Calculated properties

| compound | space group | system | method | remark | result |
|---|---|---|---|---|---|
| niobium trialuminide | #139 | Nb monovacancy, Strukturbericht D0_22 | PBEsol + transition-state theory with r²SCAN vibrations | the same calculation in r2SCAN missed its lab check on diffusion in compounds; a lower path may exist | log10 D_defect (cm²/s) at 300 °C, in-plane (⊥ c) -38.2 |
| zirconium disilicide | #63 | Zr on Si's site paired with one Si vacancy | r²SCAN + transition-state theory with r²SCAN vibrations | this method missed its lab check on diffusion in compounds; a lower path may exist | log10(D_defect,a / cm² s⁻¹) at 300 °C -21.2 |
| tantalum disilicide | #180 | Ta interstitial | PBEsol + transition-state theory with r²SCAN vibrations | the same calculation in r2SCAN missed its lab check on diffusion in compounds; a lower path may exist | lg D of the migrating defect in the [001] direction (c axis), D in cm² s⁻¹, 300 °C -8.5 |
| Ru2Al3 intermetallic | #139 | Ru on Al's site paired with one Al vacancy | r²SCAN + transition-state theory with r²SCAN vibrations | this method missed its lab check on diffusion in compounds; its lowest form is Ru vacancy plus 2 × Ru on Al's site; a lower path may exist; uses lower magnetic states in which it wasn't relaxed | lg D of the migrating defect in the [001] direction (c axis), D in cm² s⁻¹, 300 °C -22.8 |
| the Pd adatom on Pd-terminated Fe2P-type Pd2Si(11-20) | - | ideal cut, lowest-energy termination | r²SCAN + transition-state theory with r²SCAN vibrations | this method missed its lab check on pure metals' adatoms; the vibrations may not be converged with the k-points; a lower path may exist; this ideal face wouldn't be stable in equilibrium; the crystal distorts easily, so it may depend on the cell; may be far off, as the crystal is nearly unstable; an unusually small prefactor, for which the harmonic approximation is untested | log10 D_defect (cm²/s) at 300 °C, ⊥ [001] -13.9 |
| the Mo vacancy on bcc Mo(111) | - | ideal cut | RPBE + transition-state theory with r²SCAN vibrations | the same calculation in r2SCAN missed its lab check on pure metals' adatoms; this ideal face wouldn't be stable in equilibrium | log10 of the defect diffusivity in cm²/s at 300 °C -13.6; log10 of the surface diffusivity δD_s in cm³/s at 100 °C -35.6; log10 of the surface diffusivity δD_s in cm³/s at 300 °C -26.3; log10 of the surface diffusivity δD_s in cm³/s at 400 °C -23.7 |
| zirconium monosilicide | #63 | Si on Zr's site paired with one Zr vacancy | RPBE + transition-state theory with r²SCAN vibrations | the same calculation in r2SCAN missed its lab check on diffusion in compounds; a lower path may exist | log10(D_defect,a / cm² s⁻¹) at 300 °C -24.9 |
| Re2Al | I4/mmm | interstitial Al | r²SCAN + transition-state theory with r²SCAN vibrations | this method missed its lab check on diffusion in compounds; a lower path may exist | log10 D_defect (cm²/s) at 300 °C, in-plane (⊥ c) -4.7 |
| the Cu adatom on Al/Cu-terminated C2/m CuAl(20-1) | - | ideal cut, cell with β = 125° | PBEsol + transition-state theory with r²SCAN vibrations | the same calculation in r2SCAN missed its lab check on pure metals' adatoms; a lower path may exist; a lower form of the defect may exist; another, rearranged cut of this plane is lower; this ideal face wouldn't be stable in equilibrium | log10 D_defect (cm²/s) at 300 °C, ⊥ [0-10] -13.8; decimal logarithm of the thickness-weighted surface mass diffusivity δD in cm³/s at 100 °C, across [0-10], in the stoichiometric crystal -31.9; decimal logarithm of the thickness-weighted surface mass diffusivity δD in cm³/s at 300 °C, across [0-10], in the stoichiometric crystal -24.0; decimal logarithm of the thickness-weighted surface mass diffusivity δD in cm³/s at 400 °C, across [0-10], in the stoichiometric crystal -21.8 |
| Rh adatom on fcc Rh(100) | - | surface reconstruction not considered | PBEsol + transition-state theory with r²SCAN vibrations | the same calculation in r2SCAN missed its lab check | log10 of the defect diffusivity in cm²/s at 300 °C -11.6; log10 of the surface diffusivity δD_s in cm³/s at 100 °C -36.0; log10 of the surface diffusivity δD_s in cm³/s at 300 °C -26.9; log10 of the surface diffusivity δD_s in cm³/s at 400 °C -24.4 |
| zirconium trialuminide | #221 | Zr interstitial | PBEsol + transition-state theory with r²SCAN vibrations | the same calculation in r2SCAN missed its lab check on diffusion in compounds | log10 of the defect diffusion coefficient in cm²/s at 300 °C -17.4 |
| adatom of scandium on the Sc–Si-terminated (001) facet of ScSi in the CrB structure | - | surface reconstruction not considered | PBEsol + transition-state theory with r²SCAN vibrations | the same calculation in r2SCAN missed its lab check on pure metals' adatoms; uses lower magnetic states in which it wasn't relaxed | lg D_defect (D in cm²/s, 300 °C, along [100]) -12.0; common logarithm of the surface mass-transport product δD (cm³/s) for diffusion along [100] in stoichiometric material at 100 °C -44.6; common logarithm of the surface mass-transport product δD (cm³/s) for diffusion along [100] in stoichiometric material at 300 °C -32.3; common logarithm of the surface mass-transport product δD (cm³/s) for diffusion along [100] in stoichiometric material at 400 °C -28.9 |
| nickel monosilicide | #62 | Ni on Si's site paired with one Si vacancy | RPBE + transition-state theory with r²SCAN vibrations | the same calculation in r2SCAN missed its lab check on diffusion in compounds; its lowest form is Ni vacancy plus 2 × Ni on Si's site; a lower path may exist | log10(D_defect,a / cm² s⁻¹) at 300 °C -14.6 |
| Al3Sc | Pm-3m | interstitial Al | RPBE + transition-state theory with r²SCAN vibrations | the same calculation in r2SCAN missed its lab check on diffusion in compounds; the barrier is too low for transition-state theory; no saddle was resolved above the path's highest minimum; the saddle point is unconfirmed | log10 of the defect diffusion coefficient in cm²/s at 300 °C -4.2 |
| Ni5Al3 intermetallic | #65 | Ni-Al divacancy, in the setting with a < b | RPBE + transition-state theory with r²SCAN vibrations | the same calculation in r2SCAN missed its lab check on diffusion in compounds; a lower path may exist | lg D of the migrating defect in the [010] direction (b axis), D in cm² s⁻¹, 300 °C -12.8 |
| pentatitanium trisilicide | #193 | Ti interstitial | r²SCAN + transition-state theory with r²SCAN vibrations | this method missed its lab check on diffusion in compounds; its lowest form is Ti on Si's site plus Si interstitial; uses lower magnetic states in which it wasn't relaxed | lg D of the migrating defect in the [001] direction (c axis), D in cm² s⁻¹, 300 °C -7.2 |